Simulation summary

crystal	system	method	result
first intermediate in the cleavage of the Si–O bond of the SiO2 cluster model SiF3-OSi(OH)3 by HF in aqueous solution	2 further explicit waters, etchant at 1 mol/L, associative path; at this point: adduct	B3LYP-D4/C-PCM	Si–O_LG distance (LG: leaving group) 1.651 angstrom
the second intermediate in the aqueous cleavage of the Si-O bond of Si(OH)F2-OSi(OH)3 (a cluster model of SiO2) by F⁻ with NH4⁺	3 further explicit waters, etchant at 1 mol/L, its parts already together, associative path; at this point: adduct	B3LYP-D4/C-PCM	Si–O_LG distance (LG: leaving group) 1.720 angstrom
first transition state in the aqueous cleavage of the Si-O bond of Si(OH)3-OH by OH⁻	1 further explicit water, etchant at 1 mol/L, associative path; at this point: Si-O forms and H transfer	B3LYP-D4/C-PCM	Si–O_LG distance (LG: leaving group) 1.661 angstrom; imaginary-mode frequency νi (magnitude) 217 1/cm; internuclear distance of the nascent Si–O bond 2.358 angstrom; bond angle between the attacking and departing groups 77 °
third transition state in the aqueous cleavage of the Si-O bond of Si(OH)3-OCH3 (a cluster model of deposited SiO2) by H3PO4	3 further explicit waters, etchant at 1 mol/L, associative path; at this point: Si-O breaks	B3LYP-D4/C-PCM	Si–O_LG distance (LG: leaving group) 2.290 angstrom; imaginary-mode frequency νi (magnitude) 130 1/cm